{"formula": "α-AlF3 (01-12) surface with one additional AlF3 unit on it", "case": "reaction AlCl* + 2 F* → AlF2Cl(g) at the added Al atom (originally bonded to 5 F), lateral cell area of 1.92 nm²", "xc": "RPBE//r²SCAN+rVV10", "remark": "not checked against measurements", "ΔE_des of the etch product [eV]": 1.71}
{"formula": "a single Al adatom at a B step (with a triangular microfacet), with Si in every second site of its edge, of Al(111)", "xc": "r²SCAN+rVV10", "remark": "the added element's arrangement is assumed", "shortest distance to an Si atom at the bottom of the step [Å]": 2.62, "absolute Hirshfeld spin magnetic moment at the base of the step [Bohr magnetons]": 0.00}
{"formula": "Au migration along the Σ9 (221)[1-10] symmetrical tilt grain boundary in fcc Cu", "xc": "PBEsol", "remark": "the same calculation in r2SCAN missed its lab check", "Au_Cu–V_Cu pair migration barrier along [11-4] [eV]": 0.93, "Au interstitial(cy) migration barrier along [11-4] [eV]": 0.87}
{"formula": "gas-phase dissociation InMe2(OAc)⁻ (rearranged) → InMe2 + OAc⁻", "xc": "ωB97M-V//ωB97X-D3(BJ)", "remark": "not checked against measurements", "dissociation energy D_0 [eV]": 1.64}